First-principles data

At the diffusion Monte Carlo on cohesion (with LDA's fixed nodes) level, (N2H6)(AsF3)F2 (Pnn2) shows a cohesive energy by diffusion Monte Carlo of 3.48 eV per atom.